Simulation summary

Task: estimate the r²SCAN result for orthorhombic Sr3AuZn (#59).
Answer: Au 5d orbital occupancy per atom 9.9, occupied Au 5d band centre relative to EF -4.72 eV, Zn 3d orbital occupancy per atom 10 and occupied Zn 3d band centre relative to EF -7.40 eV

Q: What does r²SCAN give for cubic ScHfRuRh (#216)?
A: The G is 83.8 GPa, the Young modulus is 217 GPa, the lateral contraction ratio ν is 0.30, the density is 10.6 g/cm³, the bulk modulus of elasticity is 179 GPa and the universal anisotropy factor AU is 0.17.

Q: What does r²SCAN give for orthorhombic YPd2Al4 (#62)?
A: The distance between the nearest palladium and aluminum atoms is 2.51 Å and the distance between the nearest yttrium and aluminum atoms is 3.00 Å.

Task: estimate the r²SCAN result for tetragonal DyRu2Ge2 (#139).
Answer: mean atomic volume 18 A^3/atom

Task: estimate the r²SCAN result for monoclinic NaPuO2 (#15).
Answer: Nv at 300 K 3.2e+20 cm^-3 and separation of the two highest valence bands in the VBM spin channel 0.05 eV

Task: estimate the r2SCAN+U result for tetragonal MnFeSbO6 (#102).
Answer: calculated Eg 1.8 eV

Task: estimate the r2SCAN+rVV10 result for orthorhombic Cs3InAs2 (#72).
Answer: absolute value of eQV_zz/h at the arsenic nucleus 123 MHz and frequency of the uppermost As NQR line 61.8 MHz

Task: estimate the r²SCAN result for tetragonal CaY4Mg5 (#123).
Answer: ρλ along the worst axis 22.3 ×10⁻¹⁶ Ω m² and degree of spin polarization of the current 4 %